cobalt disilicide (space group Fm-3m, cubic), disorder due to antisite defects, degree of long-range order 0.74 on a scale from 0 (random) to 1 (ordered), ferromagnetic initial guess by DFT (PBEsol) (remark: not fully relaxed) -> typical distance from Co to the nearest Co 2.46 Å, typical distance from Co to the nearest Si 2.25 Å, typical distance from Si to the nearest Si 2.52 Å
aluminum (space group Fm-3m, cubic), randomly distributed substitutional Co on Al sites, 12.0 defects per 100 lattice sites, initialized ferromagnetically by DFT (PBEsol) -> typical distance from Co to the nearest Co 3.07 Å, typical distance from Co to the nearest Al 2.54 Å, typical distance from Al to the nearest Al 2.67 Å